Calculated properties

At the PBEsol level, the (001) surface of CuS (space group Cmcm) (21.1 Å film) shows a work function Φ of 3.76 eV.
According to PBE, a neutral O vacancy (next to 3 Mn) in In2MnFeO6 (space group P-6m2) (30-atom cell) (remark: doubtful) has an average DOS within approximately ±0.4 eV of the Fermi level of 0.256 states/eV per atom.
According to r2SCAN+D3(BJ)-ATM, a neutral Se antisite on the S site (SeS) (next to 3 In) in InGaSSe (space group No. 156) (32-site supercell, all Δμ = 0 relative to the elemental phases) has a formation energy of 0.27 eV.
According to PBEsol, Ag on the Cu site (AgCu) in AlCu (space group No. 123) (+1.5% (001) epitaxial strain, dopant fraction 1/16) has a substitutional energy of 0.53 eV.
According to HSE06@PBE, the (101) KInTe2 surface (space group No. 140) (d_slab = 8.5 Å) has a CBM depth below vacuum of 3.18 eV.
At the PBE level, Ge on the Bi site (GeBi) in half-Heusler MgCuBi (1 out of 8) shows an average DOS within approximately ±0.4 eV of the Fermi level of 0.211 states/eV per atom.
At the LDA level, the (001) delta′-dititanium nitride surface (space group No. 141) (d_slab = 8.8 Å) shows a surface formation energy of 2.42 J m-2.
At the PBE level, the (001) surface of Mn (space group Fm-3m) (10.5 Å film) (remark: doubtful) shows an avg. NN distance rNN of 2.438 Å, a film thickness t from the outermost nuclear positions of 8.602 Å and a minimum distance between any two atoms of 2.417 Å.